With r²SCAN+rVV10 with HSE06 band edges, we obtain for the rubidium hydride (100) (Fm-3m)/La₄O₄Se₃(100) (Amm2) heterointerface a valence offset (film less substrate) of 0.13 eV and a conduction offset (film less substrate) of 1.81 eV. Calculations on the hafnium oxide (101) (P4₂/nmc)/Sb₂TeSe₂(0001) (R3m) heterointerface with r²SCAN+rVV10 with HSE06 band edges yield a valence offset (film less substrate) of -3.17 eV and a conduction offset (film less substrate) of 2.63 eV. Calculations on the nickel fluoride (101) (P4₂/mnm)/germanium selenide (100) (Pnma) heterointerface with r²SCAN+rVV10 with HSE06 band edges yield a valence offset (film less substrate) of -3.50 eV and a conduction offset (film less substrate) of 1.15 eV. With r²SCAN+rVV10 with HSE06 band edges, we obtain for the barium hexafluoronickelate(IV) (11-20) (R-3m)/AlInP₂(100) (P-4m2) [zincblende (110)] heterointerface a valence offset (film less substrate) of -3.28 eV and a conduction offset (film less substrate) of -1.49 eV. With r²SCAN+rVV10 with HSE06 band edges, we obtain for the barium tungstate (101) (I4₁/a)/hafnium oxide (010) (Pbca) heterointerface a valence offset (film less substrate) of -0.92 eV and a conduction offset (film less substrate) of -0.71 eV. With r²SCAN+rVV10 with HSE06 band edges, we obtain for F-43m GaSb(110) on F-43m InP(110) a valence offset (film less substrate) of 1.08 eV and a conduction offset (film less substrate) of 0.31 eV. Calculations on F-43m AlAs(110) on C2/c Nb2O5(100) with r²SCAN+rVV10 with HSE06 band edges yield a valence offset (film less substrate) of 2.90 eV and a conduction offset (film less substrate) of 0.77 eV. Calculations on the SiGe(110) (F-43m)/magnesium niobate (100) (Pbcn) heterointerface with r²SCAN+rVV10 with HSE06 band edges yield a valence offset (film less substrate) of 3.67 eV and a conduction offset (film less substrate) of -0.51 eV.